Computed values

Task: estimate the r²SCAN result for AlZnON in Pmc2₁.
Answer: shear modulus G 79.4 GPa, Young's modulus 206 GPa, negative ratio of transverse to axial strain 0.30, density 4.61 g/cm^3, bulk modulus (K) 172 GPa and universal elastic anisotropy (A_U) 0.13

Task: estimate the HSE06 result for the Ca-Bi compound Ca₃Bi₄ in Cmcm.
Answer: computed bandgap energy 0.00 eV

Q: What does r²SCAN give for NiZn8Ga2 in C2/m?
A: The magnitude of the Ga quadrupole coupling constant is 9.16 MHz and the highest pure quadrupole resonance frequency of gallium is 4.58 MHz.

Task: estimate the r²SCAN result for the Y-Ni-Al compound Y₃Ni₂Al₆ in Im3̄m.
Answer: unscreened plasma energy of the conduction electrons 2.19 eV, lowest plasmon excitation energy 15.01 eV, localized surface plasmon resonance quality factor −ε_1/ε_2 at 633 nm 0.09, solar energy absorption of an opaque layer 42 %, T_vis of a 10 nm film 21 % and absorptive part ε_2 of the interband dielectric function averaged from 800 to 2500 nm 42

Task: estimate the r²SCAN+rVV10 result for KLaSiTe4 in P21.
Answer: V_zz(K) 0.79 ×10²¹ V/m², potassium electric field gradient (EFG) asymmetry parameter 0.33, magnitude of the K quadrupole coupling constant 1.15 MHz, highest pure quadrupole resonance frequency of potassium 0.585 MHz, V_zz(La) -5.59 ×10²¹ V/m² and lanthanum electric field gradient (EFG) asymmetry parameter 0.27

Task: estimate the r²SCAN+U result for potassium magnesium manganese fluoride (K₂MgMnF₆) in Fm3̄m.
Answer: volume 13.6 Å3/atom

Q: What does r²SCAN give for BaSrIrO4 in I4mm?
A: The magnitude of the Sr quadrupole coupling constant is 10.6 MHz and the highest pure quadrupole resonance frequency of strontium is 1.77 MHz.

Task: estimate the r²SCAN result for LaMg4Ga2 in P42/mnm.
Answer: L* value 84, CIE a* 1, CIELAB b* 2 and C* (CIELAB color) 3

Task: estimate the r²SCAN result for ZnNa₂P₂O₇ in P4₂/mnm.
Answer: density 3.11 g/cm^3

Q: What does r²SCAN give for Pt8Ga2Sn in C2/m?
A: The interband imaginary permittivity ε″ at 3 eV is 12 and the interband imaginary permittivity ε″ at 5 eV is 7.4.

Task: estimate the r²SCAN result for SrPd2AuGe in P4/nmm.
Answer: compression modulus 95 GPa

Task: estimate the r²SCAN+U result for sodium silver copper fluoride (Na₄AgCu₃F₁₂) in Im3̄.
Answer: volume 12.6 Å3/atom

Task: estimate the r²SCAN+rVV10 result for SnAuAgBaSe₄ in C2.
Answer: shear modulus G 12.4 GPa, Young's modulus 33.2 GPa, negative ratio of transverse to axial strain 0.34, density 6.41 g/cm^3, bulk modulus (K) 32.1 GPa and universal elastic anisotropy (A_U) 1.1

Q: What does r²SCAN give for Ca2Ni4SbAs3 in P-4m2?
A: The L* value is 70, the CIE a* is 7, the CIELAB b* is 11 and the C* (CIELAB color) is 13.

Task: estimate the r²SCAN result for La3RhAl in C2/m.
Answer: shear modulus G 15.7 GPa, Young's modulus 41.9 GPa, negative ratio of transverse to axial strain 0.34, density 6.29 g/cm^3, bulk modulus (K) 42.3 GPa and universal elastic anisotropy (A_U) 1.5

Q: What does r²SCAN+rVV10 give for radium ytterbium silver selenide (RaYbAgSe₃) in Cmcm?
A: The total magnetic moment per atom is 0.00 μB/atom.

Task: estimate the r²SCAN result for K3MnSc2S6 in C2/m.
Answer: total magnetic moment per atom 0.00 μB/atom

Task: estimate the r²SCAN+U result for rubidium manganese fluoride (RbMnF₄) in P2₁/c.
Answer: 300 K effective density of valence-band states N_V 2.1e+20 cm⁻³, energy separation to the next valence band of the same spin 0.43 eV and E_VBM − E_VBM(opposite spin) 2.31 eV

Task: estimate the r²SCAN+U+rVV10 result for CsTl2Mn3Cl9 in R-3m.
Answer: average electron effective mass 0.76 m₀

Q: What does r²SCAN give for sodium aluminum arsenide (Na₃AlAs₂) in Ibam?
A: The ratio of bulk to shear moduli (K/G) is 1.67, the longitudinal elastic wave velocity (v_l) is 4.02 km/s, the transverse sound velocity is 2.32 km/s, the v_m is 2.57 km/s, the Debye temperature is 265 K and the minimum phonon thermal conductivity is 0.58 W/(m·K).

Q: What does r²SCAN give for Hf6MnP2 in P-62m?
A: The abs(m_spin) on Mn (SOC) is 2.34 μ_B.

Q: What does r²SCAN give for manganese cobalt hydride (MnCo₃H₄) in Pm3̄m?
A: The unscreened plasma energy of the conduction electrons is 4.58 eV, the lowest plasmon excitation energy is 21.97 eV, the solar energy absorption of an opaque layer is 44 %, the T_vis of a 10 nm film is 17 % and the absorptive part ε_2 of the interband dielectric function averaged from 800 to 2500 nm is 17.

Task: estimate the r²SCAN result for Pa₂N₂Po in I4/mmm.
Answer: plasma frequency 1.26 eV, rms electron group velocity at E_F 1.22 ×10⁵ m/s, resistivity–mean free path product (ρλ) 41.9 ×10⁻¹⁶ Ω m², minimum plasma frequency 1.20 eV, largest principal plasma frequency 1.28 eV and ρλ product along the best axis 41.1 ×10⁻¹⁶ Ω m²

Q: What does r²SCAN give for Cs6AlSb3 in P21/m?
A: The r2SCAN-calculated gap in the absence of spin-orbit effects is 1.10 eV.